HISS gives Ba₄AgGe (001) (C2/c) (thickness t = 9.2 Å) a density of states within about 0.2 eV of the Fermi level of 0.733 states/eV per atom. HISS gives the (100) surface of FeCo2Pt (I-4m2) (3.6 Å film) (remark: doubtful: the run may have ended in a false, metastable or unconverged electronic or spin state) a density of states within about 0.2 eV of the Fermi level of 0.192 states/eV per atom and a spin polarisation near the Fermi level of 9.73 %. PBEsol gives CaPd₂Sn (Pmmn) a density of states within about 0.2 eV of the Fermi level of 0.418 states/eV per atom. PBEsol gives Ca₃Mg₂In₃ (Immm) a density of states within about 0.2 eV of the Fermi level of 0.433 states/eV per atom, a shear modulus (Hill average) of 25.86 GPa, a Young's modulus (Hill average) of 62.75 GPa, a Poisson's ratio (Hill average) of 0.213, a longitudinal speed of sound in a polycrystal of 4.135 km/s and a transverse speed of sound in a polycrystal of 2.496 km/s.